First-principles data

Q: What does vdW-DF2 give for a neutral Ca vacancy (9-fold site) in Ca5Cu2In (Fmmm) (32-atom cell)?
A: The density of states within about 0.4 eV of the Fermi level is 0.716 states/eV per atom.

Q: What does HSE06 give for a (100)-oriented LaRhPdSi2 surface (No. 119) (4.1 Å thick) (remark: doubtful: it includes the strain energy of another functional's geometry)?
A: The surface energy is 1.45 J/m2.